Simulation summary

Within HSE06 (relaxed in HSE06), interstitial Cl in amorphous InGaZnO4 of low density (5.53 g/cm³) (remark: a learned potential made the glass; not checked against measurements; a lower hop is often missed; one hop doesn't show how mobile it is) is found to have a standard deviation over sites of the lowest single-hop barrier (charge -1, Cl moves to another place) of 0.38 eV.